Simulation summary

According to r2SCAN, In₂B₅P₃As₄ (space group R3m, no. 160) (remark: doubtful: this method may have relaxed the cell to another structure than the given one) has an electronic density of states near the Fermi level (within about 0.4 eV) of 0.146 states/eV per atom.

At the PBEsol level, V₄Zr₃HfGe₄ (space group I4mm, no. 107) shows an electronic density of states near the Fermi level (within about 0.4 eV) of 0.490 states/eV per atom.

At the SCAN level, Fe₃N₂ (space group I4/mmm, no. 139) (remark: not the ground state; doubtful: the cells may be in different spin or electronic states, so their differences needn't come from the stated change) shows an electronic density of states near the Fermi level (within about 0.4 eV) of 0.869 states/eV per atom and a maximum local spin moment of 3.178 Bohr magnetons.

According to MS0, CdAl (space group P6̄m2, no. 187) (SL with (m, n) = (1, 1)) has an electronic density of states near the Fermi level (within about 0.4 eV) of 0.395 states/eV per atom.

According to r2SCAN, In₃S₂ (space group C2/m, no. 12) has an electronic density of states near the Fermi level (within about 0.4 eV) of 0.171 states/eV per atom and a highest phonon frequency at q = 0 for the cell used in the calculation of 240.7 cm^-1.

At the HSE06 level, PbSn₂Pt₃ (space group R32, no. 155) shows an electronic density of states near the Fermi level (within about 0.4 eV) of 0.330 states/eV per atom, a highest phonon frequency at q = 0 for the cell used in the calculation of 186.8 cm^-1 and a ΔH_mix relative to PtSn (P63/mmc) and PtPb (P63/mmc) of 4.779 meV per atom.

At the LDA level, Nb3W2 (space group Fmmm) shows an electronic density of states near the Fermi level (within about 0.4 eV) of 0.883 states/eV per atom.

At the TM level, rock-salt HfN shows an electronic density of states near the Fermi level (within about 0.4 eV) of 0.298 states/eV per atom.

According to HSEsol, BaIrCoB2 (space group I-4m2) has an electronic density of states near the Fermi level (within about 0.4 eV) of 0.176 states/eV per atom.

At the HSE03 level, Ta₄Ti₄SiGe₃ (space group Amm2, no. 38) ((100) in-plane biaxial strain of +2.4%) shows an electronic density of states near the Fermi level (within about 0.4 eV) of 0.478 states/eV per atom, an E(ε) − E(0) of 22.95 meV per atom and a mean in-plane normal stress in the tension-positive convention of 8.704 GPa.

At the BEEF-vdW level, CMo₂ (space group P3̄m1, no. 164) shows an electronic density of states near the Fermi level (within about 0.4 eV) of 0.540 states/eV per atom.

According to r2SCAN, Ag₅Sr (space group F4̄3m, no. 216) has an electronic density of states near the Fermi level (within about 0.4 eV) of 0.426 states/eV per atom.

At the PBEsol level, Pd₂YLa (space group Pm, no. 6) shows an electronic density of states near the Fermi level (within about 0.4 eV) of 0.680 states/eV per atom.

At the PBEsol level, Mn₂Ce₂SiGe (space group P4mm, no. 99) shows an electronic density of states near the Fermi level (within about 0.4 eV) of 2.042 states/eV per atom, a highest phonon frequency at q = 0 for the cell used in the calculation of 366.0 cm^-1 and a ΔH_mix relative to CeMnSi (P4/nmm) and CeMnGe (P4/nmm) of 2.227 meV per atom.

At the HSE06 level, Ni₂Co₂RhNb (space group Imm2, no. 44) (remark: doubtful: the run may have ended in a false, metastable or unconverged electronic or spin state) shows an electronic density of states near the Fermi level (within about 0.4 eV) of 0.335 states/eV per atom, a spin polarization near the Fermi level of -10.95 %, a highest phonon frequency at q = 0 for the cell used in the calculation of 407.9 cm^-1 and a maximum local spin moment of 2.203 Bohr magnetons.

According to SOGGA, W₂TaN₃ (space group R32, no. 155) has an electronic density of states near the Fermi level (within about 0.4 eV) of 0.439 states/eV per atom, a Voigt–Reuss–Hill shear modulus of 209.9 GPa, a Hill-averaged Young's modulus of 535.9 GPa, a highest phonon frequency at q = 0 for the cell used in the calculation of 565.3 cm^-1, a ΔH_mix relative to WN (P6̄m2) and TaN (P6̄m2) of -4.333 meV per atom and an isotropic Poisson ratio (VRH) of 0.276.

At the r2SCAN+D3(BJ) level, Nb₄TeS₇ (space group P3m1, no. 156) shows an electronic density of states near the Fermi level (within about 0.4 eV) of 0.523 states/eV per atom, a highest phonon frequency at q = 0 for the cell used in the calculation of 385.4 cm^-1 and a ΔH_mix relative to NbTe₂ (P3̄m1) and NbS₂ (P3̄m1) of 8.088 meV per atom.

At the PBEsol level, RhCoTa (space group C2/m, no. 12) shows an electronic density of states near the Fermi level (within about 0.4 eV) of 0.746 states/eV per atom, a highest phonon frequency at q = 0 for the cell used in the calculation of 262.1 cm^-1 and a ΔH_mix relative to TaRh₂ (C2/m) and TaCo₂ (C2/m) of 20.14 meV per atom.

According to r2SCAN, Al₄NiCuRh₆ (space group I4/mmm, no. 139) ((100) plane strained biaxially by -2.25%, remaining dimensions unchanged) has an electronic density of states near the Fermi level (within about 0.4 eV) of 0.481 states/eV per atom, a spin polarization near the Fermi level of -24.92 %, a maximum local spin moment of 1.126 Bohr magnetons, an E(ε) − E(0) of 22.42 meV per atom and a mean in-plane normal stress in the tension-positive convention of -13.10 GPa.

According to LDA (VWN), Pd₈V₃Nb (space group C2/m, no. 12) (constrained to the Ta₃NbPd₈ lattice) has an electronic density of states near the Fermi level (within about 0.4 eV) of 0.882 states/eV per atom and a maximum local spin moment of 0.000 Bohr magnetons.

At the revTPSS level, Y₃As₂Se (space group C2/m, no. 12) shows an electronic density of states near the Fermi level (within about 0.4 eV) of 0.281 states/eV per atom.

At the LDA level, Pt₃SiGe (space group Cmcm, no. 63) shows an electronic density of states near the Fermi level (within about 0.4 eV) of 0.374 states/eV per atom.

At the r2SCAN level, MnV₂Hf (space group Immm, no. 71) shows an electronic density of states near the Fermi level (within about 0.4 eV) of 0.982 states/eV per atom and a highest phonon frequency at q = 0 for the cell used in the calculation of 272.4 cm^-1.

At the vdW-DF-cx level, GaTa₃C₂ (space group P6₃/mmc, no. 194) shows an electronic density of states near the Fermi level (within about 0.4 eV) of 0.223 states/eV per atom.